Computed values

We ran MACE-MPA-0+D3(BJ) (machine-learned potential) on a (001) slab of tetragonal lithium calcium arsenide (LiCaAs) in #129 (13.7 Å film) and found that its surface energy σ is 0.85 J m-2.